Simulation summary

aqueous cleavage of the Si-Si bond of Si(SiH3)(CH3)(OH)-SiH3 (a cluster model of silicon with carbon) by HF, 3 extra explicit H2O, [etchant] = 1 M, associative pathway by ωB97M-V/C-PCM//B3LYP-D4 (remark: this method missed its lab check) => Gibbs free energy barrier at 25 °C (largest rise from the reactants or any preceding minimum) 95.6 kJ/mol, base-10 logarithm of the per-bond Eyring rate in s⁻¹ at 25 °C and an etchant concentration of 1 mol L⁻¹ -4.0
breaking in water of the silicon–oxygen bond of Si(OSiH3)F2-OSiH3, a cluster mimicking SiO2, by NH2OH binding through its own oxygen, 1 M etchant, 3 more waters treated explicitly, associative channel, distinct from the lowest-lying path found by r2SCAN-D4/SMD//B3LYP-D4 (remark: this method missed its lab check) => Gibbs free energy barrier at 25 °C (largest rise from the reactants or any preceding minimum) 46.0 kJ/mol